Mo6InS8 in R-3, -2.25% biaxial strain in the (0001) plane | PET-OMat-S (machine-learned potential) | mean atomic volume: 18 Å³/atom
LaLuO2S in P3m1, -1.5% biaxial strain in the (0001) plane | SevenNet-l3i5 (machine-learned potential) | wavenumber of the lowest-lying optical phonon at the Brillouin zone centre (negative if imaginary): 40.77 cm⁻¹
Ni6GaBi in Pmm2, +1.5% biaxial strain in the (010) plane | DFT-PBE | lattice parameter a: 4.292 Å | cell length b: 5.274 Å | c-axis lattice parameter: 4.575 Å | D_calc: 10.12 g/cm³ | average nearest-neighbor distance ⟨dNN⟩: 2.532 Å | shortest center-to-vertex distance in the Ni coordination polyhedron: 2.465 Å
barium iron zirconium oxide BaFe2ZrO6 in P4/mmm, No. 123 | DFT-r2SCAN (remark: doubtful) | enthalpy of formation: -2.2 eV/atom
Hf2Ag intermetallic in I4/mmm, No. 139 | DFT-PBEsol (remark: without LO-TO splitting) | highest phonon wavenumber at q = 0 (without LO–TO splitting): 162 cm⁻¹
CoNiAl3 in R3m | PET-OMat-S (machine-learned potential) | bulk modulus B0: 109 GPa
CdGeN2 (cadmium germanium nitride) in P-6m2, No. 187 | DFT (LDA) | mean atomic volume: 15 Å³/atom
ordered Si0.5Ge0.5 in P-3m1, No. 164 | SCAN | enthalpy of formation: 0.0 eV/atom
Pb3Zr2TiO9 in Pm | DFT-PBE (remark: doubtful: it includes the strain energy of another functional's geometry) | enthalpy of formation: -2.4 eV/atom
SnS (tin monosulfide), 2D sheet | MS2 | electron band mass: 0.21 m_0
InS, sheet, on the lattice of InSe | PBE+SOC | conduction band minimum below the vacuum level: 4.8 eV
LiInS2 (lithium thioindate) in R3m, No. 160 | PET-OMat-S (machine-learned potential) | enthalpy of formation: -0.9 eV/atom
FeB-type manganese monoboride in Pnma, No. 62, uniaxially strained by +2% along [100] | PW91 | computed band-gap energy: 0.0 eV [measured: unstrained MnB (Pnma): band gap 0 eV (a metal, no gap)]
Li2TiWO6 in R3 | PET-OMat-S+D3(BJ) (machine-learned potential) | mean atomic volume: 10 Å³/atom
NaVCr3O8 in Cm | DFT-r2SCAN | magnetic moment per atom: 0.6 μB per atom
TaNbN2 in Pmm2 | DFT-PBEsol | lattice parameter a: 2.863 Å | cell length b: 2.930 Å | c-axis lattice parameter: 5.072 Å | D_calc: 11.78 g/cm³ | average nearest-neighbor distance ⟨dNN⟩: 2.207 Å